Computed values

W diffusion along the Σ11 (113)[1-10] symmetric tilt grain boundary in bcc Mo | PBEsol (remark: the same calculation in r2SCAN missed its lab check) | segregation energy from its most stable site in bulk Mo (negative if bound): 0.01 eV
Cl diffusion along the coincidence interface of Mo(110) with bcc Ta(110), CSL-type match of 9:8 surface cells, in-plane rotation 19.5°, Ta strain 1.1% and 1.1% | PBEsol (remark: the same calculation in r2SCAN missed its lab check; an idealized interface; metastable, as the host can rebuild around the defect; the defect probably lies lower away from the interface; an atom of the conductor has entered the other material) | segregation energy from its most stable site in bulk Mo (negative if bound): -1.65 eV
P transport along the coincidence interface of Mo(110) with TiN(111), Ti-terminated, near-coincidence 14:13 cell, rotated through 0.8°, TiN layer under 0.2% and -2.7% in-plane strain | RPBE (remark: the same calculation in r2SCAN missed its lab check; an idealized interface) | segregation energy from its most stable site in bulk Mo (negative if bound): -0.81 eV
Al interface diffusion at the Mo(110) ∥ β-Si3N4(0001) CSL interface, near-coincidence 15:2 cell, rotated through 19.5°, Si3N4 layer under 3.6% and 1.5% in-plane strain | PBEsol (remark: the same calculation in r2SCAN missed its lab check; an idealized interface) | segregation energy from its most stable site in bulk Mo (negative if bound): -0.28 eV